Computed values

PET-MAD-S 1.6 (machine-learned potential) predicts that Ga2Al2PSb3 (space group Cm, No. 8) has a shear modulus (Hill average) of 32.25 GPa, a Young's modulus (Hill average) of 81.17 GPa, a Poisson's ratio (Hill average) of 0.258, a Vickers hardness (empirical estimate) of 4.870 GPa, a longitudinal speed of sound in a polycrystal of 4.650 km/s and a transverse speed of sound in a polycrystal of 2.654 km/s.
PET-OMat-S (machine-learned potential) predicts that GeBiTe3 (space group C2/m, No. 12) has a shear modulus (Hill average) of 14.93 GPa, a Young's modulus (Hill average) of 38.26 GPa, a Poisson's ratio (Hill average) of 0.282, a longitudinal speed of sound in a polycrystal of 2.691 km/s, a transverse speed of sound in a polycrystal of 1.484 km/s and an elastic Debye temperature of 154.2 K.
PET-MAD-S 1.6 (machine-learned potential) predicts that ZrPtZn (space group P-62m) has a shear modulus (Hill average) of 51.60 GPa, a Young's modulus (Hill average) of 139.0 GPa, an elastic constant C11 of 235.3 GPa, an elastic constant C12 of 118.2 GPa, an elastic constant C13 of 128.9 GPa and an elastic constant C33 of 161.5 GPa.
PET-OMat-S (machine-learned potential) gives Cr3MoB4 (space group Cm, No. 8) a shear modulus (Hill average) of 184.2 GPa, a Young's modulus (Hill average) of 450.8 GPa, a highest zone-centre vibration of the computed cell of 796.0 cm⁻¹, an energy of mixing from CrB and MoB in the Cmcm structure of 31.18 meV/atom, a Poisson's ratio (Hill average) of 0.223 and a longitudinal speed of sound in a polycrystal of 8.681 km/s.
PET-OMAD-S (machine-learned potential) gives Y5Sc3As7P (space group R3m, No. 160) a shear modulus (Hill average) of 52.12 GPa, a Young's modulus (Hill average) of 129.1 GPa, a highest zone-centre vibration of the computed cell of 261.3 cm⁻¹, an energy of mixing from Y5Sc3As8 and Y5Sc3P8 in the R-3m structure of 3.492 meV/atom, a Poisson's ratio (Hill average) of 0.238 and a longitudinal speed of sound in a polycrystal of 5.332 km/s.
SevenNet-l3i5 (machine-learned potential) predicts that Ti3Ni4Ge2SnSi (space group Imm2) has a shear modulus (Hill average) of 30.59 GPa, a Young's modulus (Hill average) of 86.18 GPa, a highest zone-centre vibration of the computed cell of 372.6 cm⁻¹, a Poisson's ratio (Hill average) of 0.409, a longitudinal speed of sound in a polycrystal of 5.332 km/s and a transverse speed of sound in a polycrystal of 2.095 km/s.
DFT (PBEsol) predicts that Fr2NaInF6 (space group Fm-3m, No. 225) has a shear modulus (Hill average) of 17.91 GPa, a Young's modulus (Hill average) of 46.16 GPa, an elastic constant C11 of 54.47 GPa, an elastic constant C12 of 27.31 GPa and an elastic constant C44 of 21.56 GPa.
SevenNet-l3i5 (machine-learned potential) predicts that Co3GaAl3 (space group R-3m, No. 166) has a shear modulus (Hill average) of 65.37 GPa, a Young's modulus (Hill average) of 170.9 GPa, an elastic constant C11 of 249.4 GPa, an elastic constant C12 of 107.7 GPa, an elastic constant C13 of 83.40 GPa and an elastic constant C33 of 279.8 GPa.
MACE-MPA-0 (machine-learned potential) predicts that Co3Pt2Cu7 (space group P2/m, No. 10) has a shear modulus (Hill average) of 61.62 GPa, a Young's modulus (Hill average) of 164.0 GPa, a highest zone-centre vibration of the computed cell of 226.4 cm⁻¹, an energy of mixing from Co5Cu7 and Pt5Cu7 in the Cmmm structure of -30.87 meV/atom, a Poisson's ratio (Hill average) of 0.331 and a longitudinal speed of sound in a polycrystal of 4.652 km/s.
EAM (force field) gives Ti4Mo3 (space group R-3m) a shear modulus (Hill average) of 65.48 GPa, a Young's modulus (Hill average) of 171.4 GPa, an elastic constant C11 of 255.1 GPa, an elastic constant C12 of 105.0 GPa, an elastic constant C13 of 87.19 GPa and an elastic constant C33 of 272.9 GPa.
GFN1-xTB (tight binding) gives SnPbGe4Si10 (space group Amm2, No. 38) a shear modulus (Hill average) of 33.85 GPa, a Young's modulus (Hill average) of 88.20 GPa, a highest zone-centre vibration of the computed cell of 448.9 cm⁻¹, a Poisson's ratio (Hill average) of 0.303, a longitudinal speed of sound in a polycrystal of 5.565 km/s and a transverse speed of sound in a polycrystal of 2.961 km/s.
MACE-MPA-0 (machine-learned potential) gives Ga2Al3SbP4 (space group Cm) a shear modulus (Hill average) of 38.84 GPa, a Young's modulus (Hill average) of 100.5 GPa, a highest zone-centre vibration of the computed cell of 412.0 cm⁻¹, an energy of mixing from Ga2Al3Sb5 and Ga2Al3P5 in the Cm structure of 12.46 meV/atom, a Poisson's ratio (Hill average) of 0.294 and a Vickers hardness (empirical estimate) of 5.865 GPa.
MACE-MPA-0 (machine-learned potential) predicts that LaCoGe2Si (space group Fmm2) has a shear modulus (Hill average) of 55.63 GPa, a Young's modulus (Hill average) of 142.5 GPa, an elastic constant C11 of 170.4 GPa, an elastic constant C12 of 64.92 GPa, an elastic constant C13 of 77.65 GPa and an elastic constant C33 of 199.4 GPa.
DFT (r2SCAN) predicts that ilmenite-type MgSnO3 (space group R-3, No. 148) has a shear modulus (Hill average) of 85.89 GPa, a Young's modulus (Hill average) of 219.0 GPa, an elastic constant C11 of 310.4 GPa, an elastic constant C12 of 130.0 GPa, an elastic constant C13 of 86.97 GPa and an elastic constant C33 of 249.7 GPa.
PET-OMat-S (machine-learned potential) gives LaScCuNi3 (space group P3m1, No. 156) a shear modulus (Hill average) of 20.41 GPa, a Young's modulus (Hill average) of 56.89 GPa, a highest zone-centre vibration of the computed cell of 236.4 cm⁻¹, an energy of mixing from LaScCu4 and LaScNi4 in the P6/mmm structure of -3.652 meV/atom, a Poisson's ratio (Hill average) of 0.394 and a longitudinal speed of sound in a polycrystal of 4.138 km/s.
PET-OMat-S (machine-learned potential) predicts that Sc3Rh4Cu (space group R-3m, No. 166) has a shear modulus (Hill average) of 46.82 GPa, a Young's modulus (Hill average) of 126.2 GPa, an elastic constant C11 of 213.1 GPa, an elastic constant C12 of 111.9 GPa, an elastic constant C13 of 93.50 GPa and an elastic constant C33 of 223.8 GPa.